First-principles data

Si(110), with one H on each top Si atom, etch step (*Si)(*SiH)2SiH + H2O(g) → (*SiH)2SiH(OH) + *SiH (H2O breaking the Si-Si back bond), 1.25 nm² cell; HSE06-D3(BJ)//r²SCAN+rVV10 with a ωB97M-V cluster correction (remark: not checked against measurements); pre-reaction adsorption energy (negative = favorable): -0.12 eV; reaction energy from separated reactants to product: -0.22 eV
(101) surface of α-cristobalite SiO2 with a single-silanol density of 4.9 nm⁻², etch step (*O)3Ti(OH) + HF(g) → (*O)3TiF + H2O(g) (HF replacing OH; Ti in place of the reacting Si atom), in-plane cell area of 1.63 nm²; HSE06-D3(BJ)//r²SCAN+rVV10 with a CCSD(T) cluster correction (remark: not checked against measurements; a lower adsorbed state, with the proton already passed, may exist); pre-reaction adsorption energy (negative = favorable): -0.56 eV